Calculated properties

| Crystal | System | Functional | Remark | Result |
|---|---|---|---|---|
| a-In-Zn-O (cation ratio In:Zn = 2:1) | O atom (neighbours Zn at 2.00 Å (which has 4 O), Zn at 2.02 Å (5 O), In at 2.11 Å (6 O), In at 2.19 Å (6 O)), quenched, defect-free, sample ID 1, 1 eV broadening applied, energy calibrant: measured ZnO peak | LAK with a full core hole on r2SCAN geometries | not checked against measurements; a learned potential made the glass | cross section at the 1st of 3 maxima in the O K-edge NEXAFS spectrum 0.79 Mb; O K-edge XAS peak cross-section (peak 2 of 3) 0.77 Mb; photoabsorption cross-section σ at the 3rd of 3 O K-edge peaks 0.78 Mb |
| In-Ga-Zn oxide (amorphous, 2:3:1 metal atomic ratio) | O atom (neighbours Zn at 1.96 Å (which has 4 O), Ga at 2.03 Å (5 O), In at 2.11 Å (6 O), In at 2.33 Å (6 O)), quenched, defect-free, sample ID 6, 1 eV broadening applied, energy calibrant: measured ZnO peak | r2SCAN with a full core hole | not checked against measurements; a learned potential made the glass | cross section at the 1st of 4 maxima in the O K-edge NEXAFS spectrum 1.09 Mb; O K-edge XAS peak cross-section (peak 2 of 4) 0.77 Mb; photoabsorption cross-section σ at the 3rd of 4 O K-edge peaks 0.67 Mb; σ_peak (O K-edge, peak 4 of 4) 0.36 Mb |
| a-In-Ga-O (cation ratio In:Ga = 1:2) | O atom (of a hydroxyl; neighbours Ga at 1.92 Å (which has 4 O), In at 2.13 Å (6 O); H at 0.976 Å; 0.98 Å from the defect) at interstitial H (charge +1; as a hydroxyl; nearest metals Ga at 2.5 Å, In at 2.6 Å, Ga at 2.7 Å, Ga at 2.8 Å and In at 3.2 Å), broadened by 1 eV, energy scale aligned to the experimental peak of ZnO | LAK with a full core hole on r2SCAN geometries | not checked against measurements; a learned potential made the glass | cross section at the 1st of 2 maxima in the O K-edge NEXAFS spectrum 1.41 Mb; O K-edge XAS peak cross-section (peak 2 of 2) 0.46 Mb |
| InGaZnO₄ (amorphous, low density, 5.24 g/cm³) | O atom (neighbours Ga at 1.86 Å (which has 4 O), Ga at 1.86 Å (4 O), Ga at 1.88 Å (4 O)), quenched, defect-free, sample ID 7, 1 eV broadening applied, energy calibrant: measured ZnO peak | r2SCAN with half a core hole | not checked against measurements; a learned potential made the glass | absorption cross-section at the only O K-edge peak 1.34 Mb |